TASK predicts that oxygen vacancy with incorporated hydrogen near the interface between amorphous Al$_{2}$O$_{3}$ and the amorphous In$_{3}$GaZn$_{2}$O$_{8}$ beneath it (d$_{int}$ = 1.3 Å (in a-In$_{3}$GaZn$_{2}$O$_{8}$, from interface #1)) (remark: one site in one model; the glass itself may hold the carrier; the passivant doesn't stay bonded at the defect; includes a wider rearrangement of the stack; the same calculation in HSE06 missed its lab check) has a +3/+1 CTL referenced to the VBM of amorphous In$_{3}$GaZn$_{2}$O$_{8}$ of 1.97 eV.
TASK gives O vacancy near the amorphous HfO$_{2}$/amorphous In$_{3}$GaZn$_{2}$O$_{8}$ interface (d$_{int}$ = 0.1 Å (in a-HfO$_{2}$, from interface #1)) (remark: one site in one model; one charge is only metastable; a lower structure may be missing; the same calculation in HSE06 missed its lab check) a +2/0 CTL referenced to the VBM of amorphous In$_{3}$GaZn$_{2}$O$_{8}$ of 2.73 eV.